First-principles data

We ran r²SCAN-D4//ωB97X-D3(BJ) on the gas-phase ion-pair formation e⁻ + MoCl(OEt) → Mo(OEt)⁺ + Cl⁻ + e⁻ (remark: not checked against measurements) and found that its thermochemical onset at 0 K is 7.80 eV.
We ran LAK + Boltzmann transport with a constant mean free path on Pd2Zn (Pnma) (crystal structure from r2SCAN, cell edges b, a, c in order of increasing length) (remark: not checked against measurements) and found that its orbital magnetoresistance with the field perpendicular to the current (three-axis average, field × mean free path = 100 T nm) is 2.8 %, its orbital magnetoresistance with the field perpendicular to the current (three-axis average, field × mean free path = 1000 T nm) is 50 %, its longitudinal orbital MR ratio [ρ(B) − ρ(0)]/ρ(0) at Bℓ = 100 T nm, three-axis mean is 0.86 % and its longitudinal orbital MR ratio [ρ(B) − ρ(0)]/ρ(0) at Bℓ = 1000 T nm, three-axis mean is 13 %.
We ran DFT (r2SCAN) on LiPdIn2 (Fm-3m) (remark: not checked against measurements) and found that its product of bulk resistivity and electron mean free path, ρ₀λ, for constant mean free path is 12.1 ×10⁻¹⁶ Ω m².
When slip by 1/2[110] on (001) in CdSe (F-43m) (between atomic planes 1.53 Å apart) is calculated with HSE06 on r²SCAN geometries (remark: not checked against measurements), the unstable stacking-fault energy, also relaxed sideways is 1082 mJ/m².
When the gas-phase reaction WCl5(thf) → WCl5 + THF (thf: tetrahydrofuran) is calculated with ωB97M-V//PBE0-D3(BJ) (remark: this method missed its lab check; spin-orbit coupling is treated only roughly), the reaction enthalpy for bond cleavage at 298 K is 99.6 kJ mol⁻¹, the ΔG (298 K, 1 bar) is 47 kJ mol⁻¹, the ΔG (500 K, 1 bar) is 11 kJ mol⁻¹ and the ΔG (700 K, 1 bar) is -24 kJ mol⁻¹.
We ran TASK on r²SCAN geometries on Sb-doped 3C-SiC (F-43m) with 3.7% of the C sites substituted (1.8×10²¹ cm⁻³) (periodically repeated neutral dopants, lattice constants fixed at the undoped r2SCAN values, no SOC) (remark: not checked against measurements) and found that its doping-induced conduction band edge shift (aligned at the host cores) is -0.238 eV, its CBM spectral weight is 93 % and its CBM weight on Sb is 5.4 %.
When the gas-phase dissociative ionization e⁻ + Hf(MeCp)2Me → Hf(MeCp)2 + CH3⁺ + 2 e⁻ is calculated with B2GP-PLYP-D3(BJ)//ωB97X-D3(BJ) (remark: not checked against measurements; a ground state's spin is unsure), the thermochemical onset at 0 K is 13.05 eV.
When the gas-phase reaction ZnCl(SH) → ZnCl + SH is calculated with a collision-limit estimate on PBE0-D3(BJ) (remark: not checked against measurements), the log10 of an upper bound on the high-pressure rate constant in s⁻¹ at 200 °C is -20.7, the log10 of an upper bound on the high-pressure rate constant in s⁻¹ at 300 °C is -14.1 and the log10 of an upper bound on the high-pressure rate constant in s⁻¹ at 400 °C is -9.5.